Calculated properties

Calculations on an O atom (neighbours Zn at 1.97 Å (which has 4 O), In at 2.07 Å (5 O), Zn at 2.07 Å (4 O), In at 2.20 Å (5 O)) in melt-quenched amorphous InGaZnO4 (quench rate 270 K/ps) (defect-free, quenched sample 5) with HSE06 ΔSCF on r2SCAN geometries (remark: not checked against measurements; a learned potential made the glass) yield a core-level O 1s binding-energy shift (relative to its element's mean in the defect-free film) of 0.55 eV.